DFT results

HSE06 on r²SCAN geometries gives interstitial F at the threading edge (a-type) dislocation in GaN in P63mc, hexagonal (Burgers vector 1/3⟨11-20⟩, line along [0001], glide plane (1-100), core structure: 5/7 ring, one defect per 10.4 Å of line) (remark: not checked against measurements) an equilibrium charge state q at the dislocation core for EF = E_VBM + 51% of Eg of 1 e, a lowest-formation-energy charge state in the bulk crystal, EF − EV = 51% of Eg of -1 e, a (+1/0) transition level above the bulk valence band maximum for the defect at the dislocation core of 2.38 eV, a (0/-2) transition level above the bulk valence band maximum for the defect at the dislocation core of 2.42 eV, a bulk defect level (+3/+2) above Ev of 0.51 eV and a bulk defect level (+2/-1) above Ev of 0.94 eV. PBEsol on r²SCAN geometries predicts that an extra Na atom in amorphous TeO2 (Fermi level at mid-gap) (remark: not checked against measurements; a learned potential made the glass) has an energetically favored charge state of 1 e. r²SCAN+rVV10 on r²SCAN geometries predicts that a single Zn impurity in porous organosilicate glass (SiCOH) with methyl groups numbering two-thirds of the Si atoms (EF halfway between the valence and conduction band edges) (remark: not checked against measurements; the glass is a bond-switching model; no lower charge was tried) has an energetically favored charge state of 0.00 e. PBEsol on r²SCAN geometries predicts that cesium interstitial in hydrogenated silicon nitride glass (SiN:H), 20 at.% hydrogen (EF halfway between the valence and conduction band edges) (remark: not checked against measurements; the glass is a bond-switching model; the guest binds to a flaw of the glass in some cells) has an energetically favored charge state of 1 e.